First-principles data

germanium-I, Ge vacancy complexed with a Ge vacancy (V_Ge–V_Ge), spin magnetic moments of 1 and 2 μB in charge states -1 and -2, respectively
functional: HSE06
remark: the spin is unsure; a lower electronic state was found; less sure for a partly filled level; depends on the cell's size; such barriers missed their lab check, and real ones can be far lower
Marcus capture barrier (electron capture at charge -1): 2.46 eV
Marcus capture barrier (hole capture at charge -2): 1.03 eV